compound & symmetry & system & functional & remark & formation energy [eV] \\
\hline
Cu3AgCo & R3m & neutral Cu vacancy (next to 3 Ag and 9 Cu), 35-atom host supercell, chemical potentials taken from the elemental phases & vdW-DF2 & doubtful: it includes the strain energy of another functional's geometry & -0.02 \\